DFT results

[r2SCAN+rVV10] pristine GaN(10-10), etch step SF4(g) → F (on 1 Ga) + SF3 (on 1 Ga and 1 N) (SF4 breaking its S-F bond), 0.99 nm² cell (remark: not checked against measurements): ΔE (separated reactants → product) = -2.33 eV
[rev-vdW-DF2] AlN(10-10) with 1 ML NH2 atop surface Al and 1 ML H atop surface N (one per site), band of the N-H stretch of hydrogen-bonded NH bonded to three Al (one mode per cell) at the reacting site after the step N-H* + MoO2Cl2 → N-MoO2Cl* + HCl, 0.9 nm² cell (remark: not checked against measurements; the product may have lower forms): out-of-plane IR intensity per cell = 84 km/mol
[RPBE] coincidence interface of tetragonal WSi2(110) with Si-terminated 3C-SiC(111), matched at 4:9 surface cells, rotated by 0.2°, SiC strained by -1.7% and -2.5% (remark: not checked against measurements; an idealized interface): work of separation for cohesive failure in the WSi2, leaving its interfacial layer bonded to the other side = 3.49 J/m2
[PBE0-D3(BJ) on r2SCAN+rVV10 geometries] amorphous SiO2 of ordinary density, built by bond switching, one Kr atom, at one cell's lowest site, centred 3.6 Å from the nearest atom of the undisturbed glass, closest contact Kr to O 3.61 Å (remark: not checked against measurements; the glass is a bond-switching model): solution energy (relative to the free gas, negative if bound) = -0.33 eV
[r2SCAN+rVV10//rev-vdW-DF2] surface reaction Al(CH3)3Cl_ads → Al(CH3)2Cl_ads + CH3_ads over Cu(111) (remark: this method puts whole depositions too far uphill): reaction energy relative to isolated adsorbed species, without coadsorbate interactions = -0.50 eV
[ωB97M-V/SMD//B3LYP-D4] breaking of the Si-N bond in a cluster model of SiCN, Si(OH)3-N(CH3)2, on reaction with OH⁻ in the aqueous phase, 3 further explicit waters, etchant at 1 mol/L, associative path (remark: this method missed its lab check): G(reactant complex) − G(separated reactants) at 25 °C = -7.4 kJ/mol, first transition-state Gibbs energy referenced to infinitely separated reactants (silicon–oxygen bond formation and 2 hydrogen transfers, 25 °C) = 40.9 kJ/mol, free energy ΔG of the reaction intermediate referenced to infinitely separated reactants (adduct, 25 °C) = -20.6 kJ/mol, ΔG(isolated reactants → transition state 2) for cleavage of the Si–N bond at 25 °C = -19.0 kJ/mol, ΔGPC relative to isolated reactants (T = 25 °C) = -58.5 kJ/mol
[r2SCAN on r2SCAN+rVV10 geometries] bare Ru(0001) slab, intact adsorbed HfBr4, coverage 0.99 per nm²: Φ_(surface+adsorbate) = 4.32 eV
[LAK on r2SCAN geometries] amorphous phase of In-Ga-Zn-O with 2:1:2 cation stoichiometry, In atom (bonded to 5 O; to 6 O without the defect; 2.37 Å from the defect) at an O vacancy (charge +2; the missing O was bonded to 2 In, 1 Ga and 1 Zn; nearest metals Zn at 2.0 Å, Ga at 2.4 Å, In at 2.4 Å, In at 2.4 Å and Zn at 3.2 Å) (remark: such values missed their lab check, which had only other elements; a learned potential made the glass; includes a lasting rearrangement of the glass): C_Q(¹¹⁵In) = -267 MHz
[r2SCAN+rVV10] individual Pt atom on a free-standing 1H-MoTe2 monolayer in which O occupies one Te site of the upper Te plane, where it lands from above: Bader effective charge of Pt, positive for electron loss = -0.58 e, Hirshfeld magnetic moment of Pt = 0.00 Bohr magnetons, total magnetic moment = 0 Bohr magnetons, closest Pt–Te distance = 2.50 angstrom, closest Pt–Mo distance = 2.67 angstrom
[PBEsol ΔSCF on r2SCAN+rVV10 geometries] bare a-InGaZnO4, surface Zn atom (bonded to 3 O, and to F of the adsorbate; 1.8 Å below the adsorbate-free surface's top heavy atom) beside intact adsorbed ClF3, coverage 0.86 per nm² (remark: its lab check passed, but had no case like this; one small patch, and a learned potential made the glass; partly dissociated, with a bond stretched by over 18%; its calibration, in a metal, may not carry over; at best metastable, as a reacted form is lower): Zn 2p3/2 binding energy (referenced to the vacuum level of the adsorbate-free surface, calibrated to one measured line) = 1027.49 eV
[CCSD(T)//ωB97X-D3(BJ)] gaseous SiOI, name: iodooxosilicon: adiabatic ionisation potential (AIP) = 8.65 eV
[ωB97M-V//ωB97X-D3(BJ)] gas-phase reaction HfCp2Cl2 + cyclo[NHSiH2NHSiH2] → Hf(cyclo[NSiH2NHSiH2])Cp2Cl + HCl, second reactant: a molecular model of a silazane ring of two Si; surface modeled: silicon nitride (remark: not checked against measurements; the saddle lies below the separated products; a structure keeps a stray imaginary mode): activation enthalpy at 298 K relative to the separated reactants on the singlet surface = 29.3 kJ/mol